Calculated properties

RPBE ΔSCF on r2SCAN+rVV10 geometries run on bare Rh(111), surface Rh atom (bonded to H and 9 Rh, and to Si of the adsorbate; 0.1 Å above the adsorbate-free surface's top heavy atom) beside the adsorbed product of the step SiH2Cl* → SiH2* + Cl* (earlier: SiH2Cl2 dissociates at its bond to Cl), coverage 1.01 per nm² (remark: its lab check passed, but had no case like this; the product may have lower forms) finished: binding energy of the Rh 3d5/2 photoemission line (zero at the Fermi level, calibrated using one measured line) = 307.08 eV, rhodium 3d5/2 core-electron binding energy shift (ΔCEBE) from the same level in the substrate = -0.14 eV
B2GP-PLYP-D3(BJ)//ωB97X-D3(BJ) run on gas-phase dissociative electron attachment e⁻ + Ru(acac)2(cod) → Ru(acac)2⁻ + cod, acac: acetylacetonato, cod: 1,5-cyclooctadiene (remark: not checked against measurements) finished: thermochemical threshold at 0 K = 1.24 eV
transition-state theory with Eckart tunneling on PBE0-D3(BJ)//ωB97X-D3(BJ) run on MoF5 + SiH2Cl2 → Mo(SiHCl2)F4 + HF (silylation, gas phase) (remark: not checked against measurements) finished: log10 k_HPL at 100 °C (k in cm³/molecule/s) = -33.8, log10 k_HPL at 200 °C (k in cm³/molecule/s) = -29.8, log10 k_HPL at 300 °C (k in cm³/molecule/s) = -27.2, log10 k_HPL at 400 °C (k in cm³/molecule/s) = -25.3
LAK on r2SCAN geometries run on a-InZnO (In:Zn = 5:1), Zn atom (bonded to 5 O; 3.48 Å from the defect) at an O vacancy holding two H (charge +2; as one H on metal and a hydroxyl; the missing O was bonded to 3 In; nearest metals In at 2.0 Å, In at 2.1 Å, In at 2.3 Å, Zn at 3.4 Å and In at 3.6 Å) (remark: such values missed their lab check; a learned potential made the glass) finished: electric quadrupole interaction constant C_Q(⁶⁷Zn) = -18.1 MHz
r2SCAN on HSE06 geometries run on α-Al2O3 in #167, vacancy-zinc pair (V_Al–Zn_Al), charge -1, spin 3/2, about C1 symmetry, nucleus: O with 3 Al at 1.82 to 2.01 Å and 1 Zn at 2.13 Å, 5.6 Å from the atom with the most spin (remark: the ground state is unsure) finished: oxygen-17 quadrupole coupling constant (QCC) = 2.25 MHz, net unpaired spin inside the atomic Voronoi polyhedron = 0.107 electrons
binary-encounter-Bethe (BEB) theory on G0W0 levels//ωB97X-D3(BJ) run on gaseous Sn(NH2)3, name: triamidotin (remark: not checked against measurements) finished: peak position of the electron-impact ionization cross section = 69 eV
HSE06 on r2SCAN geometries run on a-InZnO (In:Zn = 1:1), In atom (bonded to 5 O at 2.09 to 2.32 Å), defect-free, quenched sample 5 (remark: such values missed their lab check, which had only other elements; a learned potential made the glass) finished: quadrupole coupling constant C_Q of ¹¹⁵In = -214 MHz
LAK on r2SCAN geometries run on amorphous InGaZnO4 (cooled at 270 K/ps), O atom (bonded to 1 In and 2 Ga; 2.39 Å from the defect) at an O vacancy with one H 3.0 Å away (charge -1; as H on metal; the missing O was bonded to 1 In, 1 Ga and 1 Zn; the metals nearest to the vacant site are Zn at 1.6 Å, In at 2.0 Å, Ga at 2.5 Å, Zn at 3.1 Å and Zn at 3.5 Å) (remark: such values missed their lab check; a learned potential made the glass; it may ionize in a larger cell; metals trap two of the electrons, and in HSE06 such forms are almost never as stable as charge +1; includes a lasting rearrangement of the glass) finished: C_Q(¹⁷O) = 5.71 MHz